Calculated properties

crystal; system; functional; remark; result
a free-standing (101) film of 8 cation layers cut from polar orthorhombic (Pca21) HfO2; polar axis c, with 1 HCl taken up on each face per 36 Å² cell; one-shot HSE06 on r2SCAN+rVV10 orbitals and geometries; "not checked against measurements; includes the effect of the field from its faces' net charge; the bare film is only metastable; it may have no barrier to the lower form; only metastable"; E_ads per HCl on the clean slab (negative if exothermic) -2.705 eV
isolated slab with 8 metal-atom layers built from bulk ferroelectric Pca21 Hf₀.₅Zr₀.₅O₂ in the (001) orientation; polar axis c, Hf and Zr in alternate planes, 1×2 cell, with 1 × (O²⁻ added on the positive face and O²⁻ taken off on the negative face) per 53 Å² cell; r2SCAN+rVV10; "not checked against measurements; rough, as the bare film leaves this phase"; E(film with charges on its faces) − E(bare film), per charge pair 2.793 eV